Calculated properties

Crystal, Case, Method, Remark, "Binding energy E_b referenced to an isolated O atom, positive for a bound state, with the defect charge unchanged at 0 [eV]", Dissociation energy to release a free O atom with the Fermi level at midgap of Si (positive if bound) [eV], "BE relative to gas-phase atomic O (E_C − E_F = 0 in Si, positive = favorable binding) [eV]"
V_N + O near the Si2N2O/Si(001) interface, "located in Si, interface 1 at a distance of 0.2 Å", r²SCAN, one site in one model; not checked against measurements, 7.96, 8.04, 7.73